Calculations on CuSn2Zn3O6 [P4mm] with rev-vdW-DF2 yield a density of electronic states g(E) within roughly 0.4 eV on either side of the Fermi level of 0.314 states/eV per atom.
With BLYP, we obtain for Ag3CuBr8 [R-3m] (external pressure of 4 GPa) a density of electronic states g(E) within roughly 0.4 eV on either side of the Fermi level of 0.880 states/eV per atom.
With r²SCAN+rVV10, we obtain for Ta5VRhNi [P1] a density of electronic states g(E) within roughly 0.4 eV on either side of the Fermi level of 0.812 states/eV per atom.
With TM, we obtain for Fe7Pd9 [I4/mmm] ((110) biaxial strain, ε = +1%) (remark: not the ground state) a density of electronic states g(E) within roughly 0.4 eV on either side of the Fermi level of 0.956 states/eV per atom, a spin polarisation near the Fermi level of -5.87 % and a maximum spin magnetic moment on a single atom of 2.972 μ_B.
Calculations on La4BiS7 [P-4m2] (external pressure of 3 GPa) with DFT (PBEsol) yield a density of electronic states g(E) within roughly 0.4 eV on either side of the Fermi level of 0.213 states/eV per atom.
With LAK, we obtain for CuCrTe2 [Cm] (remark: not the ground state) a density of electronic states g(E) within roughly 0.4 eV on either side of the Fermi level of 0.257 states/eV per atom and a maximum spin magnetic moment on a single atom of 3.275 μ_B.
With r2SCAN meta-GGA, we obtain for TiCo6Pt5 [Cmmm] (on the lattice of TiCo6Al5) (remark: doubtful) a density of electronic states g(E) within roughly 0.4 eV on either side of the Fermi level of 0.895 states/eV per atom, a spin polarisation near the Fermi level of -64.81 % and a maximum spin magnetic moment on a single atom of 1.845 μ_B.
Calculations on In2Al5As6Bi [R3m] with TPSS yield a density of electronic states g(E) within roughly 0.4 eV on either side of the Fermi level of 0.113 states/eV per atom.
With PBEsol+SOC, we obtain for Fe2InSi [P4/mmm] (opposite spins on successive (100) layers) a density of electronic states g(E) within roughly 0.4 eV on either side of the Fermi level of 1.087 states/eV per atom, a maximum spin magnetic moment on a single atom of 0.574 μ_B, a largest magnitude of the atomic orbital moment μL of 0.028 μ_B and a ΔE relative to the FM-initialized calculation of 9.97 meV per Fe atom.
Calculations on NbSe3 [P-1] (on the lattice of NbS3) with rev-vdW-DF2 (remark: doubtful) yield a density of electronic states g(E) within roughly 0.4 eV on either side of the Fermi level of 0.278 states/eV per atom.
Calculations on Sc4ZrO [C2/c] (+4.5% uniaxial strain along [100], other dimensions held) with DFT (PBEsol) yield a density of electronic states g(E) within roughly 0.4 eV on either side of the Fermi level of 1.195 states/eV per atom, an E_strain of 16.57 meV atom⁻¹ and a uniaxial stress (+ tensile, − compressive) of 6.040 GPa.
Calculations on Sc3IrZn2 [I4/mmm] ((001)-plane biaxial strain: +2%, cell clamped out of plane) with BEEF-vdW yield a density of electronic states g(E) within roughly 0.4 eV on either side of the Fermi level of 0.638 states/eV per atom.
With GAM, we obtain for Ba4AgAu2Bi [R3m] (ordered, space group R3m, 75% unlike pairs) a density of electronic states g(E) within roughly 0.4 eV on either side of the Fermi level of 0.637 states/eV per atom.
With r2SCAN meta-GGA, we obtain for Ni3Ag6InSb [Cm] (+0.5% uniaxial strain parallel to [010]) a density of electronic states g(E) within roughly 0.4 eV on either side of the Fermi level of 0.488 states/eV per atom.
Calculations on Fe2TlSe3 [Cmcm] (at the lattice parameters of Fe2TlS3) with HSE06 hybrid DFT yield a density of electronic states g(E) within roughly 0.4 eV on either side of the Fermi level of 0.346 states/eV per atom.
With OFR2, we obtain for Al3Ga4N4As3 [Imm2] (at the lattice parameters of Al3Ga4N4P3) a density of electronic states g(E) within roughly 0.4 eV on either side of the Fermi level of 0.096 states/eV per atom.
Calculations on Ni12AlP3 [P4/mmm] with HSE06 hybrid DFT yield a density of electronic states g(E) within roughly 0.4 eV on either side of the Fermi level of 0.399 states/eV per atom.
With r2SCAN meta-GGA, we obtain for B6N3As2Sb [Cm] a density of electronic states g(E) within roughly 0.4 eV on either side of the Fermi level of 0.065 states/eV per atom.
Calculations on V2TiReS8 [Pmm2] with rVV10 yield a density of electronic states g(E) within roughly 0.4 eV on either side of the Fermi level of 0.286 states/eV per atom, a spin polarisation near the Fermi level of 35.27 %, a GH of 28.59 GPa, an isotropic Young's modulus in the Voigt–Reuss–Hill (VRH) scheme of 72.81 GPa, a maximum spin magnetic moment on a single atom of 0.800 μ_B and a Poisson's ratio (Voigt–Reuss–Hill average) of 0.273.
With MS0, we obtain for Mn2Zn5Ga [Pbam] a density of electronic states g(E) within roughly 0.4 eV on either side of the Fermi level of 0.404 states/eV per atom, a spin polarisation near the Fermi level of -38.81 % and a maximum spin magnetic moment on a single atom of 3.405 μ_B.
With DFT (PBEsol), we obtain for Nb6CoRh [P-4m2] a density of electronic states g(E) within roughly 0.4 eV on either side of the Fermi level of 0.983 states/eV per atom.
Calculations on In3Al3P5Sb [P3m1] with DFT-LDA yield a density of electronic states g(E) within roughly 0.4 eV on either side of the Fermi level of 0.099 states/eV per atom.
Calculations on Na2VS2F [C2/m] with PBEsol+SOC yield a density of electronic states g(E) within roughly 0.4 eV on either side of the Fermi level of 0.437 states/eV per atom, a maximum spin magnetic moment on a single atom of 1.466 μ_B and a largest magnitude of the atomic orbital moment μL of 0.030 μ_B.
Calculations on PuSi2 [Cmmm] with DFT-LDA (remark: doubtful: the average over energy may be far from the value at the Fermi level itself, and can even change the other way) yield a density of electronic states g(E) within roughly 0.4 eV on either side of the Fermi level of 1.790 states/eV per atom.
With r2SCAN meta-GGA, we obtain for TaNb3W2Mo6 [Immm] (external pressure of 9 GPa) a density of electronic states g(E) within roughly 0.4 eV on either side of the Fermi level of 0.470 states/eV per atom.
With DFT (PBEsol), we obtain for Ti8Fe6IrPt [I4/mmm] ((110)-plane biaxial strain: -3%, cell clamped out of plane) a density of electronic states g(E) within roughly 0.4 eV on either side of the Fermi level of 0.758 states/eV per atom, an E_strain of 39.56 meV atom⁻¹ and a mean in-plane stress (negative in compression) of -17.20 GPa.
Calculations on Ge2Si3C2 [R3m] (external pressure of 4.5 GPa) with DFT-LDA yield a density of electronic states g(E) within roughly 0.4 eV on either side of the Fermi level of 0.154 states/eV per atom.
With r²SCAN+SOC, we obtain for LaGa3 [I4/mmm] a density of electronic states g(E) within roughly 0.4 eV on either side of the Fermi level of 0.537 states/eV per atom.
With DFT (PBEsol), we obtain for Au8In2Sb [C2/m] a density of electronic states g(E) within roughly 0.4 eV on either side of the Fermi level of 0.326 states/eV per atom.
Calculations on MnCu3Fe6Al6 [C2] ((010) biaxial strain, ε = +0.5%) with DFT (PBEsol) yield a density of electronic states g(E) within roughly 0.4 eV on either side of the Fermi level of 0.980 states/eV per atom, a spin polarisation near the Fermi level of -0.93 %, a maximum spin magnetic moment on a single atom of 2.002 μ_B, an E_strain of 0.581 meV atom⁻¹ and a mean in-plane stress (negative in compression) of 1.819 GPa.
With optPBE-vdW, we obtain for MnCo5Tl6 [Cmmm] a density of electronic states g(E) within roughly 0.4 eV on either side of the Fermi level of 0.973 states/eV per atom, a spin polarisation near the Fermi level of -38.94 % and a maximum spin magnetic moment on a single atom of 3.425 μ_B.
Calculations on IrRh3Al12 [Imm2] with r2SCAN meta-GGA yield a density of electronic states g(E) within roughly 0.4 eV on either side of the Fermi level of 0.188 states/eV per atom.